With r2SCAN+rVV10, we obtain for P42/nmc tetragonal ZrO2 containing 6.25% gallium and 6.25% niobium on the metal sites (zero pressure, one Zr28Ga2Nb2O64 SQS) a Bader charge of Ga (average) of 2.00 e, a Bader charge of Zr (average) of 2.69 e, a Bader charge of Nb (average) of 2.87 e and a Bader charge of O (average) of -1.33 e.

Calculations on Be and Zr co-doped wurtzite GaN (16.7% and 16.7% of cation sites, respectively) (zero pressure, one Ga32Be8Zr8N48 SQS) with r2SCAN+rVV10 yield a Bader charge of Ga (average) of 1.64 e, a Bader charge of Be (average) of 1.73 e, a Bader charge of Zr (average) of 2.30 e and a Bader charge of N (average) of -1.76 e.

Calculations on zinc and niobium co-doped GaN, hexagonal BN-like polymorph with planarity enforced, 4.17% and 2.08% of cation sites respectively (zero pressure, one Ga45Zn2NbN48 SQS) with r2SCAN+rVV10 yield a Bader charge of Ga (average) of 1.70 e, a Bader charge of Zn (average) of 1.14 e, a Bader charge of Nb (average) of 2.40 e and a Bader charge of N (average) of -1.70 e.

With r2SCAN+rVV10, we obtain for wurtzite Ga0.75Sc0.25N containing 2.08 at.% lutetium relative to total cations (zero pressure, one Ga35Sc12LuN48 SQS) a Bader charge of Ga (average) of 1.65 e, a Bader charge of Sc (average) of 1.89 e, a Bader charge of Lu (average) of 1.93 e and a Bader charge of N (average) of -1.71 e.

With r2SCAN+rVV10, we obtain for wurtzite GaN containing 8.33 at.% scandium relative to total cations ((0001) film, +3% epitaxial strain, one Ga44Sc4N48 SQS supercell) a Bader charge of Ga (average) of 1.65 e, a Bader charge of Sc (average) of 1.92 e and a Bader charge of N (average) of -1.67 e.

Calculations on the tetragonal (P42/nmc) phase of Hf0.5Zr0.5O2 with cation-site Ga on 6.25% of cation sites and anion-site F on 3.12% of anion sites (zero pressure, one Hf15Zr15Ga2O62F2 SQS) with r2SCAN+rVV10 yield a Bader charge of Ga (average) of 2.01 e, a Bader charge of Hf (average) of 2.73 e, a Bader charge of Zr (average) of 2.70 e, a Bader charge of O (average) of -1.35 e and a Bader charge of F (average) of -0.81 e.

With r2SCAN+rVV10, we obtain for Sr and Zr co-doped wurtzite GaN (4.17% and 4.17% of cation sites, respectively) (zero pressure, one Ga44Sr2Zr2N48 SQS) a Bader charge of Ga (average) of 1.65 e, a Bader charge of Sr (average) of 1.44 e, a Bader charge of Zr (average) of 2.32 e and a Bader charge of N (average) of -1.67 e.

With r2SCAN+rVV10, we obtain for Zn+Ti co-substituted GaN in the zinc blende structure (cation site fractions: Zn 8.33%, Ti 8.33%) (zero pressure, one Ga40Zn4Ti4N48 SQS) a Bader charge of Ga (average) of 1.65 e, a Bader charge of Ti (average) of 2.03 e, a Bader charge of Zn (average) of 1.11 e and a Bader charge of N (average) of -1.64 e.

With r2SCAN+rVV10, we obtain for B-doped layered hexagonal GaN (20.8% of cation sites, layers held flat) (zero pressure, one Ga38B10N48 SQS) a Bader charge of Ga (average) of 1.67 e, a Bader charge of B (average) of 2.27 e and a Bader charge of N (average) of -1.80 e.

With r2SCAN+rVV10, we obtain for polar orthorhombic (Pca21) Hf0.5Zr0.5O2 with Ga on 3.12% of the cation sites, Sc on 3.12% of the cation sites and compensating vacancies on 1.56% of the O sites (stress-free, one quasi-random Hf15Zr15GaScO63 cell) a Bader charge of Ga (average) of 1.99 e, a Bader charge of Hf (average) of 2.73 e, a Bader charge of Zr (average) of 2.69 e, a Bader charge of Sc (average) of 2.13 e and a Bader charge of O (average) of -1.35 e.

Calculations on Sc-substituted GaN in the rocksalt structure (Sc cation-site fraction 8.33%) (zero pressure, one Ga44Sc4N48 SQS) with r2SCAN+rVV10 yield a Bader charge of Ga (average) of 1.75 e, a Bader charge of Sc (average) of 1.93 e and a Bader charge of N (average) of -1.76 e.

With r2SCAN+rVV10, we obtain for wurtzite AlN with Ga on 83.3% of the cation sites (stress-free, one quasi-random Ga40Al8N48 cell) a Bader charge of Ga (average) of 1.67 e, a Bader charge of Al (average) of 2.50 e and a Bader charge of N (average) of -1.81 e.

With r2SCAN+rVV10, we obtain for wurtzite GaN containing 4.17 at.% lutetium relative to total cations (zero pressure, one Ga46Lu2N48 SQS) a Bader charge of Ga (average) of 1.66 e, a Bader charge of Lu (average) of 1.96 e and a Bader charge of N (average) of -1.67 e.

With r2SCAN+rVV10, we obtain for wurtzite Ga0.75Sc0.25N containing 25 at.% aluminum relative to total cations (zero pressure, one Ga24Sc12Al12N48 SQS) a Bader charge of Ga (average) of 1.64 e, a Bader charge of Al (average) of 2.50 e, a Bader charge of Sc (average) of 1.89 e and a Bader charge of N (average) of -1.92 e.

With r2SCAN+rVV10, we obtain for halite-structured GaN with a cation-site Ca occupancy of 12.5% and compensating nitrogen vacancies making up 4.17% of the N sublattice (zero pressure, one Ga42Ca6N46 SQS) a Bader charge of Ga (average) of 1.64 e, a Bader charge of Ca (average) of 1.47 e and a Bader charge of N (average) of -1.69 e.

Calculations on Zn and W co-doped wurtzite GaN (25% and 8.33% of cation sites, respectively) (zero pressure, one Ga32Zn12W4N48 SQS) with r2SCAN+rVV10 yield a Bader charge of Ga (average) of 1.66 e, a Bader charge of W (average) of 2.46 e, a Bader charge of Zn (average) of 1.12 e and a Bader charge of N (average) of -1.59 e.